triclinic NaAg₇Cd₄Ge₄S₁₆ (space group P1)
functional: r²SCAN
magnetic moment: 0.00 μB/atom

Sr2CeO4 (space group Pbam)
functional: HSE
magnetic moment: 0.00 μB/atom

triclinic Cd₂₃Be₆GeSe₃₀ (space group P1)
functional: HSEsol
magnetic moment: 0.00 μB/atom

CuSF (space group P-1)
functional: r²SCAN
magnetic moment: 0.00 μB/atom

rhombohedral Cs₂BaP₂O₆ (space group R3̄m)
functional: r2SCAN+rVV10
magnetic moment: 0.00 μB/atom

monoclinic HfTi₃N (space group C2/m)
functional: r²SCAN
magnetic moment: 0.00 μB/atom

triclinic Ba₅BiIr₄O₁₈ (space group P1)
functional: r2SCANh
remark: the magnetic order is undecided
magnetic moment: 0.04 μB/atom

Hf2Co3Ni4 (space group C2)
functional: r²SCAN
magnetic moment: 0.53 μB/atom

triclinic VBr₃ (space group P1̄)
functional: r2SCAN+U+rVV10
remark: the magnetic order is undecided
magnetic moment: 0.50 μB/atom

cubic GdIn₃ (space group Pm3̄m)
functional: r²SCAN
magnetic moment: 0.00 μB/atom

monoclinic Zn₃Ni₂Mn₄O₁₂ (space group C2/c)
functional: r2SCAN+U
magnetic moment: 0.48 μB/atom

monoclinic In₇V₈WO₃₂ (space group C2/m)
functional: HSEsol
remark: the magnetic order is undecided
magnetic moment: 0.06 μB/atom

triclinic Ag₈Ga₇SbO₁₆ (space group P1)
functional: r2SCANh
magnetic moment: 0.00 μB/atom

CaAg11V12F72 (space group C2/m)
functional: r²SCAN
remark: the magnetic order is undecided
magnetic moment: 0.01 μB/atom

LaGdC4 (space group Cmmm)
functional: r²SCAN
magnetic moment: 0.00 μB/atom

tetragonal Hf₂ReN₂ (space group I4/mmm)
functional: r²SCAN
magnetic moment: 0.00 μB/atom